Calculated properties

MS1 gives Ba2AuP(110) in Fm-3m (slab thickness = 11.0 Å) (remark: doubtful: it includes the strain energy of another functional's geometry) a surface formation energy of 0.5 J m⁻².
r2SCAN+SOC gives a Sc_Ni center (14-fold site) in Ti3Ni4 in R-3 (1 out of 16) a N(E) within ~0.4 eV of EF of 0.935 states/eV per atom.
EV93 predicts that a two-dimensional crystal of orthorhombic SiP2 in Pnma (3-layer-thick film) has a CBM effective mass of 0.26 m_0.
r2SCAN gives NbRu2Al(110) in P4/mmm (slab thickness = 6.5 Å) a N(E) within ~0.2 eV of EF of 0.704 states/eV per atom.
MACE-MPA-0 (machine-learned potential) predicts that ZrNi2Sn in P6_3/mmc has a wavenumber of the lowest-lying optical phonon at the Brillouin zone centre (negative if imaginary) of 94.26 1/cm.
SOGGA gives CaRuRhC2(100) in I-4m2 (slab thickness = 7.4 Å) a N(E) within ~0.2 eV of EF of 0.339 states/eV per atom.
HISS predicts that TaNb5C6 in P-3m1 has a N(E) within ~0.4 eV of EF of 0.262 states/eV per atom.
r2SCAN gives CsCl-type CaPd(110) (slab thickness = 9.8 Å) a work function of 3.1 eV.
r2SCAN+rVV10 gives a C_N center in ordered Hf2In0.5Ga0.5N in P-6m2 (1 out of 8) a N(E) within ~0.4 eV of EF of 0.312 states/eV per atom.
r2SCAN gives a neutral Vac_Hf center (site 3 of 4) in ordered Hf0.75Ti0.25N in C2/m (48-atom supercell) a N(E) within ~0.4 eV of EF of 0.308 states/eV per atom.
r2SCAN gives a Pt_Pd center in Ti6PdAu in Pm-3 (1 out of 4) an energy of substitution of -1.4 eV.
rev-vdW-DF2 gives a sheet of Hf3S4Se2 in P31m (4 layers) (remark: doubtful) an EA of 5.5 eV.
PET-MAD-S 1.6+D3(BJ) (machine-learned potential) gives a sheet of In3Ga3S2Te4 in Cm (3 layers) a cleavage energy Ecl of 0.3 J m⁻².
r2SCAN gives a S_O center in ferroelectric LiNbO3 in R3c (1 out of 24) an energy of substitution of 4.2 eV.
HSE06 gives a Sc_Gd center in M-type GdTaO4 (1 out of 4) a theoretical largest eigenvalue gap in the neighborhood of the Fermi level of 5.524 eV, a theoretical E_LUMO − E_HOMO of 5.524 eV, a net spin magnetic moment per cell of 21 Bohr magnetons and a maximum local spin moment of 6.936 Bohr magnetons.
rev-vdW-DF2 predicts that ordered NbTe0.25S1.75 in P3m1 has a volume of 20 Å3/atom.